Calculated properties

magnesium hafnium zirconium oxide (Mg2Hf3Zr2O12) [P-1, triclinic] / HSE06 / calculated band-gap energy 5.93 eV
scandium copper phosphide (ScCu4P2) [P42/mnm, tetragonal] / r²SCAN / heat of formation -0.55 eV atom⁻¹